HSE06 predicts that Rb$_2$GeClBr$_3$ (space group Immm) has a theoretical band gap of 1.8 eV.

HSEsol predicts that a $\mathrm{Ca_{Sn}}$ center in α-tin (space group Fd-3m) (site fraction 1/32) has a density of states within about 0.4 eV of the Fermi energy of 0.214 states/eV per atom.

SCAN+rVV10 predicts that Sn4Hg2Se3Te3 (space group Pm) has a median energy of optical excitations of 1.973 eV.

r2SCAN predicts that a $\mathrm{V_{O}}$ (q = 0) center (3-fold site) in barium copper oxide BaCu$_2$O$_3$ (space group Cmmm) (36-atom supercell) has an average outward displacement of the defect's nearest neighbors of -0.093 Å and a displacement d$_{max}$ of the most displaced host atom of 0.192 Å.

HSE06 predicts that Ta2Mo2Se5Te3 (space group P3m1) has a density of states within about 0.4 eV of the Fermi energy of 0.153 states/eV per atom, a DOS spin polarization near E$_F$ of -16.35 % and a largest atomic spin magnetic moment of 0.489 μB.

PBEsol predicts that a neutral Ti-on-Sb antisite (next to 10 Ti) in Ti10PdSb5 (space group C2) (32-atom cell, from the pure elements) has a ΔE$_f$ of 2.2 eV.

r2SCAN predicts that WIr (space group P4/mmm) has a density of states within about 0.2 eV of the Fermi energy of 0.396 states/eV per atom and a mean Fermi speed of 8.431 10⁵ m/s.

PBEsol gives PdCu8 (space group I4/mmm) a ΔE$_f$ of 0.0 eV atom⁻¹.

PBEsol gives the titanium tantalum germanide Ti$_2$TaGe$_6$ (space group C222) a lowest zone-centre optic mode frequency (negative when imaginary) of 91.23 cm-1.

r2SCAN predicts that SrIrCuZn intermetallic (space group R3m) has a density of states within about 0.2 eV of the Fermi energy of 0.425 states/eV per atom and a mean Fermi speed of 5.043 10⁵ m/s.

r2SCAN gives Rh$_5$PtNi$_2$ intermetallic (space group I4/mmm) a lattice parameter a of 5.310 Å and a cell parameter along the c axis of 7.559 Å.

DD-RSH-CAM gives scheelite lutetium phosphate a theoretical widest band gap in the vicinity of the Fermi level of 9.960 eV and a theoretical HOMO-LUMO gap of 9.960 eV. When LuPO4 (I41/amd) is measured, the band gap is 8.27 eV (approximate value).